Compound	System	Method	Remark	Result
bare TiN (100) substrate	O atom (in MoO2; bonded to Mo, and to Ti of the surface; one of 2 alike) of the adsorbed product of the step MoO2Cl* → MoO2* + Cl* (earlier: MoO2Cl2 dissociates at its bond to Cl), coverage 0.86 per nm²	PBEsol ΔSCF on r²SCAN+rVV10 geometries	its lab check passed, but had no case like this; the product may have lower forms	core-level O 1s binding energy (from the Fermi level, calibrated to one measured line) 529.87 eV
bare Mo(110) surface	O atom (bonded to 3 Mo of the surface) of reacted SOCl2 (split into S (on Mo), O (on Mo) and 2 × Cl (on Mo)), coverage 0.89 per nm²	RPBE ΔSCF on r²SCAN+rVV10 geometries	other products may be lower	core-level O 1s binding energy (from the Fermi level, calibrated to one measured line) 530.28 eV
bare α-Al2O3(0001)	surface O atom (bonded to 2 Al, and to B of the adsorbate; 0.5 Å above the adsorbate-free surface's top heavy atom; one of 2 alike) beside reacted BCl3 (split into BCl2 (on Al and O) and Cl (on Al)), coverage 0.73 per nm²	HSE06 ΔSCF on r²SCAN+rVV10 geometries	its lab check passed, but had no case like this; other products may be lower	core-level O 1s binding energy (from the vacuum level of the adsorbate-free surface, calibrated to one measured line) 536.72 eV; core-level O 1s binding-energy shift (relative to the substrate's own line) 1.49 eV
bare (010) surface of NiSi (space group Pnma, b < a and b < c)	O atom (bonded to O, and to Si of the surface; one of 2 alike) of intact adsorbed O2, coverage 0.89 per nm²	RPBE ΔSCF on r²SCAN+rVV10 geometries	its lab check passed, but had no case like this; the thin slab distorts; the surface is metastable, as it has a lower form; at best metastable, as a reacted form is lower	core-level O 1s binding energy (from the Fermi level, calibrated to one measured line) 530.82 eV